First-principles data

Q: What does r2SCAN, with independent particles give for Na2Ga5Ge3 in P-4m2?
A: The thin-film extinction coefficient (k) at λ = 193 nm is 2.24 and the thin-film refractive index (n) at λ = 193 nm is 0.51.

Task: estimate the r2SCAN+U with the gap of HSE06, with independent particles result for CuMnO2 in C2/m.
Answer: thin-film extinction coefficient (k) at λ = 193 nm 1.62 and thin-film refractive index (n) at λ = 193 nm 2.14

Task: estimate the r2SCAN, with independent particles result for orthorhombic Ga5Ge in Cmmm, no. 65.
Answer: thin-film extinction coefficient (k) at λ = 193 nm 2.27 and thin-film refractive index (n) at λ = 193 nm 0.15

Q: What does r2SCAN, with independent particles give for tetragonal Ni5Pd4 in I4/mmm, no. 139?
A: The thin-film extinction coefficient (k) at λ = 193 nm is 1.71, the thin-film refractive index (n) at λ = 193 nm is 1.02 and the thickness needed to block 193 nm light to OD 3 is 66 nm.